Calculated properties

## unfunctionalized AlN(10-10), ordered monolayer of the carboxylic acid C7H6O2 (R-COOH → RCOO* + H*, R = phenyl, H* on a surface anion)
optB88-vdW on rev-vdW-DF2 geometries results
remark: this kind of calculation missed its lab check
optimal packing density among 2.59, 3.24 and 4.32 (lowest energy per molecule): 3.24 molecules/nm²